Simulation summary

When the reaction O-Hf(C5H5)(NMe2)2* + N2H4 → O-Hf(C5H5)(NMe2)(NHNH2)* + HNMe2 (co-reactant's ligand exchange; following O-H* + HfCp(NMe2)3 → O-Hf(C5H5)(NMe2)2* + HNMe2; the grafted Hf is bonded to one O of the surface) on α-cristobalite SiO2(101) surface with a single-silanol density of 4.9 nm⁻² (1.63 nm² slab cell) is calculated with rev-vdW-DF2//r2SCAN+rVV10 (remark: r2SCAN+rVV10 missed its lab check on barriers; a lower path may exist), the E_a from the adsorbed state is 1.45 eV, the ΔE_TS with reactants at infinite separation as reference is 0.58 eV and the barrier for the back reaction of the adsorbed products is 1.07 eV.
When the reaction Si-H* + B(OiPr)3 → Si-B(OiPr)2* + iPrOH (ligand exchange on a hydrogen-ended surface) on 2×1-reconstructed Si(100) surface with each dimer atom capped by a single hydrogen atom (periodic cell with a 1.18 nm² cross section) is calculated with HSE06-D3(BJ)//r2SCAN+rVV10 (remark: not checked against measurements), the activation energy E_a measured from the adsorbed state is 2.01 eV, the saddle-point energy relative to the reactant asymptote is 1.31 eV, the transition-state energy relative to the adsorbed products is 0.68 eV and the effective activation barrier E_eff (maximum height of any state above any preceding state, desorption included) is 2.01 eV.
We ran r2SCAN+rVV10 on the reaction InMe3 → InMe2* + Me* (dissociative adsorption) on bare W(110) (1.13 nm² cell) (remark: this method missed its lab check on barriers; no saddle was found) and found that its E_a (relative to the path's starting point) is 0.00 eV.
We ran rev-vdW-DF2//r2SCAN+rVV10 on the reaction GaCH3* → Ga* + CH3* (decomposition of an adsorbed fragment; the group's CH3 moves to a surface Ge atom that is two bonds from its site) bridging the two atoms of one dimer (Si and Si) on otherwise clean Si0.5Ge0.5(001)-2×1, strained to the lattice of Si (−2.0%) (2.36 nm² cell) (remark: r2SCAN+rVV10 missed its lab check on barriers; one random arrangement of the alloy; the surface rearranged as it relaxed) and found that its E_a (relative to the path's starting point) is 0.88 eV and its reverse barrier is 1.47 eV.
We ran r2SCAN+rVV10 on the reaction SiCl4 → SiCl3* + Cl* (dissociative adsorption) on bare Rh(111) (0.99 nm² cell) (remark: this method missed its lab check on barriers; r2SCAN+rVV10's magnetism here may be an artefact) and found that its E_a from the adsorbed state is 0.29 eV, its ΔE_TS with reactants at infinite separation as reference is -0.49 eV, its reverse barrier is 2.15 eV and its E_a,overall (largest energy increase from any state to a later one) is 0.29 eV.
When the etch step CF3I(g) → CF3 (on 1 O and 1 Zr) + I (on 2 Zr), with the surface's O-Zr formed (CF3I breaking its C-I bond) on bare monoclinic ZrO2(001) (1.07 nm² cell) is calculated with r2SCAN+rVV10 (remark: not checked against measurements; the surface is metastable, as it has a lower form), the E_a from the adsorbed state is 1.65 eV, the saddle-point energy relative to the separated reactants is 0.91 eV, the reverse barrier is 3.72 eV and the E_a,overall (largest rise from any state to a later one) is 1.65 eV.
When the reaction H* + H* → H2(g) (recombinative desorption) at two neighbouring top atoms (Ga-H and Ga-H) on H/In0.25Ga0.75N(0001) (three-quarters of the surface atoms H-terminated, A = 1.11 nm² per cell) is calculated with HSE06-D3(BJ)//r2SCAN+rVV10 (remark: r2SCAN+rVV10 missed its lab check on barriers; one random arrangement of the alloy), the reaction barrier is 2.57 eV and the barrier for the back reaction of the adsorbed products is 0.35 eV.
When the reaction Y-O + NH3 → Y-NH2 + H-O of one molecule with one Y-O bond in amorphous phase of Y2O3 (bond with the minimum transition-state energy among those sampled) is calculated with rev-vdW-DF2 on r2SCAN+rVV10 geometries (remark: barely checked against measurements; a learned potential made the glass; probably about 0.2 eV too low, to judge by coupled cluster on molecules; the search is unsure in glasses with a metal; the attacked bond doesn't fully break), the ΔE‡ relative to the molecule's lowest minimum beside the bond is 0.12 eV.
We ran HSE06-D3(BJ)//r2SCAN+rVV10 on the reaction PH3(g) + Cl* → PH2* + HCl(g) (exchange with a surface group; the two bonds swap partners) at a surface Sn atom next to Ge on Cl-covered Ge(001)-2×1 (2.56 nm² cell) (remark: not checked against measurements) and found that its E_a from the adsorbed state is 0.72 eV, its ΔE_TS with reactants at infinite separation as reference is 0.39 eV, its barrier for the back reaction of the adsorbed products is 0.42 eV and its ΔE‡_overall, largest rise from any state to a subsequent one, desorption step included is 0.72 eV.
When the etch step I(g) → I (on its neighbour Ge), with the surface's Ge-Ge (the named bond) parted, and Ge-H formed (the first reaction of I• near the Ge-Ge dimer bond of (*Ge)2(*GeH)GeI) on Ge(100) 2×1 with both atoms of every dimer bearing one H (lateral cell area of 1.28 nm²) is calculated with rev-vdW-DF2//r2SCAN+rVV10 (remark: r2SCAN+rVV10 missed its lab check on barriers; a barrierless path may exist; another bond may react more easily; semilocal DFT tends to lower or remove radicals' barriers), the E_a from the adsorbed state is 0.21 eV.
When the reaction O-H* + TiCl4 → O-TiCl3* + HCl (first ligand exchange) on amorphous HfO2 with 6.7 OH per nm² (1.19 nm² cell) is calculated with rev-vdW-DF2//r2SCAN+rVV10 (remark: r2SCAN+rVV10 missed its lab check on barriers; a higher saddle may lie on the way; a lower path may exist; no saddle was found; one patch of a glass that a learned potential made), the activation energy E_a measured from the adsorbed state is 1.12 eV.
We ran RPBE//r2SCAN+rVV10 on the etch step *Ga + *NH + HF(g) + HF(g) → *Ga-F + *NH-H + HF(g) (HF splitting its H-F bond over Ga and NH, with a second HF as the proton's relay) on (10-10) surface of GaN with one NH2 bonded to each outermost gallium atom and one H to each outermost nitrogen atom (periodic slab with a lateral area of 0.99 nm²) (remark: not checked against measurements; a higher saddle may lie on the way; other bonds change too; the products lie above the transition state; the saddle covers only a later part of the step; the saddle may be that of another motion) and found that its ΔE‡ relative to the initial state of the path is 0.02 eV, its saddle-point energy relative to the separated-reactant asymptote is -1.35 eV and its ΔE_overall (maximum of later-state minus earlier-state energy, incl. desorption) is 1.65 eV.
We ran HSE06-D3(BJ)//r2SCAN+rVV10 on the ligand transfer F* + AlH(CH3)2 → H* + AlF(CH3)2, which hands H to a top Li atom (originally bonded to 5 F) on (100) LiF surface (lateral cell area of 1.18 nm²) (remark: r2SCAN+rVV10 missed its lab check on barriers; no saddle was found; the ligand ends on another atom) and found that its E_a from the adsorbed state is 2.18 eV.
When the etch step (*N)2(*NH)SiF + HCl(g) → (*N)(*NH)SiClF + *NH (HCl breaking the Si-N back bond (to *N)) on β-Si3N4(0001) surface with 6.0 F atoms and 6.0 NH groups per nm² (periodic slab with a lateral area of 1.50 nm²) is calculated with HSE06-D3(BJ)//r2SCAN+rVV10 with a CCSD(T) cluster correction (remark: r2SCAN+rVV10 missed its lab check on barriers; a higher saddle may lie on the way; the saddle covers only a later part of the step), the E_a (from the adsorbed state) is 1.85 eV, the saddle-point energy relative to the separated-reactant asymptote is 1.60 eV and the overall activation barrier ΔE‡ (largest uphill difference between any state and a subsequent one) is 1.85 eV.
When the reaction F* + SiF3* → SiF4 (ligand's removal by a reducing agent's fragment; following SiF4 → SiF3* + F*; the grafted Si is bonded to one Co of the surface) on clean Co(0001) (0.84 nm² slab cell) is calculated with r2SCAN+rVV10 (remark: not checked against measurements), the reaction barrier is 0.72 eV and the barrier for the back reaction of the adsorbed products is 0.01 eV.
When the reaction MoOCl4 → MoOCl3* + Cl* (dissociative adsorption) on clean Pt(111) (1.07 nm² slab cell) is calculated with RPBE//r2SCAN+rVV10 (remark: r2SCAN+rVV10 missed its lab check on barriers; a barrierless path may exist; a higher saddle may lie on the way; its electronic state is in doubt; the path was followed in a higher electronic state; the saddle covers only a later part of the step), the E_a (relative to the path's starting point) is -0.01 eV, the ΔE_TS with reactants at infinite separation as reference is -0.18 eV and the E_a,overall (largest energy increase from any state to a later one) is 0.22 eV.